Simulation summary

[hybrid DFT (HSE06)] AgMgBi intermetallic in F-43m, No. 216, under an applied pressure of 3 GPa: minimum optical phonon frequency ω_min at the Γ point (imaginary modes negative) = 128.1 cm⁻¹
[DFT (PBEsol)] Ti4IrZn3 in P4/mmm: calculated band-gap energy = 0.00 eV
[DFT (LDA)] ordered Mg0.25Hg0.5Zn0.25Se0.25Te0.75 in Cm, No. 8 (remark: doubtful: it includes the strain energy of another functional's geometry): formation energy = -0.39 eV atom⁻¹
[DFT (r2SCAN)] Ag2VPO6 in C2/m, No. 12, (010) plane strained biaxially by -2%: minimum optical phonon frequency ω_min at the Γ point (imaginary modes negative) = 11.22 cm⁻¹, direction-averaged optical dielectric constant = 4.786, orientationally averaged refractive index in the long-wavelength limit = 2.188